compound	system	theory	remark	result
hydroxylated (101) face of α-cristobalite (SiO2) bearing 4.9 Q³ silanols per nm²	etch step (*O)3Hf(OH) + HF(g) → (*O)3HfF + H2O(g) (HF replacing OH; Hf in place of the reacting Si atom), cell area 1.63 nm²	r²SCAN+rVV10	not checked against measurements; a lower adsorbed state, with the proton already passed, may exist	adsorption energy before reaction (negative if bound) -0.78 eV
HfO2(-111) (monoclinic, hydroxylated, 2.3 terminal OH nm⁻² + 2.3 bridging OH nm⁻²)	surface Hf atom (bonded to 6 O, and to O of the adsorbate; 1.8 Å below the adsorbate-free surface's top heavy atom; one of 2 alike) beside reacted MeSO3H (split into CH3O3S (on Hf) and H (on O)), at a coverage of 0.76/nm²	r²SCAN ΔSCF on r²SCAN+rVV10 geometries	its lab check passed, but had no case like this; other products may be lower; less sure for a transition metal in a compound	core-level Hf 4f7/2 binding-energy shift (relative to the substrate's own line) 0.13 eV; initial-state part of the Hf 4f7/2 shift (relative to the substrate's own line) 0.06 eV; final-state (screening) part of the Hf 4f7/2 shift (relative to the substrate's own line) 0.07 eV
amorphous-phase InGaZnO4	O atom (bonded to 1 In, 2 Ga and 1 Zn at 1.91 to 2.33 Å), melt-quench model no. 1, without defects	r²SCAN with semicore states	such values missed their lab check; a learned potential made the glass	quadrupole coupling C_Q of ¹⁷O -3.01 MHz
bare (0001)-oriented ruthenium surface	C atom (bonded to H and 2 O) of intact adsorbed HCOOH, at a coverage of 0.99/nm²	PBEsol ΔSCF on r²SCAN+rVV10 geometries	at best metastable, as a reacted form is lower	core-level C 1s binding energy (from the Fermi level, calibrated to one measured line) 287.28 eV